DFT results

When the gas-phase dissociative electron attachment e⁻ + Sn(O)Me2 → Sn(O)Me + CH3⁻ is calculated with ωB97M-V//ωB97X-D3(BJ) (remark: not checked against measurements), the minimum energy thermochemically required for the reaction at 0 K is 2.25 eV.
When the gas-phase DEA pathway of Ge(SH)<sub>2</sub> with Ge(SH)⁻ as the ionic fragment and SH as the neutral fragment is calculated with r2SCAN-D4//ωB97X-D3(BJ) (remark: not checked against measurements), the minimum energy thermochemically required for the reaction at 0 K is 2.19 eV.
When the gas-phase DEA reaction OsO<sub>3</sub>F + e⁻ → OsO<sub>3</sub> + F⁻ is calculated with B2GP-PLYP-D3(BJ)//ωB97X-D3(BJ) (remark: not checked against measurements), the minimum energy thermochemically required for the reaction at 0 K is -0.89 eV.
We ran CCSD(T)//ωB97X-D3(BJ) on the gas-phase reaction e + GaFBr<sub>2</sub> → GaBr<sub>2</sub> + F⁺ + 2e (remark: not checked against measurements) and found that its minimum energy thermochemically required for the reaction at 0 K is 22.54 eV.
We ran B2GP-PLYP-D3(BJ)//ωB97X-D3(BJ) on the gas-phase dissociative electron attachment e⁻ + WCl5(NEtMe) → WCl4(NEtMe) + Cl⁻ (remark: not checked against measurements) and found that its minimum energy thermochemically required for the reaction at 0 K is -1.04 eV.
We ran CCSD(T)//ωB97X-D3(BJ) on the gas-phase ion-pair formation e⁻ + PhNO2 → Ph⁺ + NO2⁻ + e⁻ (parent molecule: nitrobenzene) (remark: not checked against measurements) and found that its minimum energy thermochemically required for the reaction at 0 K is 9.12 eV.
When the gas-phase dissociative electron attachment e⁻ + ZrCl2(OEt) → ZrCl2⁻ + OEt is calculated with r2SCAN-D4//ωB97X-D3(BJ) (remark: not checked against measurements; a structure keeps a stray imaginary mode), the minimum energy thermochemically required for the reaction at 0 K is 3.76 eV.
We ran r2SCAN-D4//ωB97X-D3(BJ) on the gas-phase reaction e + GeFCl<sub>3</sub> → GeCl<sub>3</sub> + F⁺ + 2e (remark: not checked against measurements) and found that its minimum energy thermochemically required for the reaction at 0 K is 22.51 eV.
When the gas-phase DI process e⁻ + WF<sub>5</sub>(NH<sub>2</sub>) → 2e⁻ + WF<sub>5</sub>⁺ + NH<sub>2</sub> is calculated with B2GP-PLYP-D3(BJ)//ωB97X-D3(BJ) (remark: not checked against measurements), the minimum energy thermochemically required for the reaction at 0 K is 12.43 eV.
When e + WClBr → Cl + WBr+ + 2e (dissociative ionization, gas phase) is calculated with B2GP-PLYP-D3(BJ)//ωB97X-D3(BJ) (remark: not checked against measurements; a ground state's spin is unsure), the minimum energy thermochemically required for the reaction at 0 K is 12.30 eV.
When the gas-phase dissociative electron attachment e⁻ + Ga(SiH3)2 → Ga(SiH3)⁻ + SiH3 is calculated with r2SCAN-D4//ωB97X-D3(BJ) (remark: not checked against measurements), the minimum energy thermochemically required for the reaction at 0 K is 0.75 eV.
When the gas-phase dissociative ionization e⁻ + SiHClI → SiHI + Cl⁺ + 2 e⁻ is calculated with B2GP-PLYP-D3(BJ)//ωB97X-D3(BJ) (remark: not checked against measurements), the minimum energy thermochemically required for the reaction at 0 K is 16.22 eV.
We ran ωB97M-V//ωB97X-D3(BJ) on the gas-phase ion-pair formation e⁻ + InH(OMe) → In(OMe)⁺ + H⁻ + e⁻ (remark: not checked against measurements) and found that its minimum energy thermochemically required for the reaction at 0 K is 8.38 eV.
When the gas-phase dissociative ionization e⁻ + MoClBr3 → MoBr3 + Cl⁺ + 2 e⁻ is calculated with CCSD(T)//ωB97X-D3(BJ) (remark: not checked against measurements; some of this molecule's thresholds have a large triples correction), the minimum energy thermochemically required for the reaction at 0 K is 16.30 eV.
We ran CCSD(T)//ωB97X-D3(BJ) on the gas-phase dissociative electron attachment e⁻ + CH2FCF2 → C2HF3 + H⁻ (parent molecule: 1,1,2-trifluoroethyl radical) (remark: not checked against measurements) and found that its minimum energy thermochemically required for the reaction at 0 K is 1.09 eV.
We ran r2SCAN-D4//ωB97X-D3(BJ) on the electron-impact fragmentation of ZnCl(NiPr<sub>2</sub>) gas into the cation Zn(NiPr<sub>2</sub>)⁺ and the atomic anion Cl⁻ (remark: not checked against measurements; a ground state's spin is unsure) and found that its minimum energy thermochemically required for the reaction at 0 K is 7.88 eV.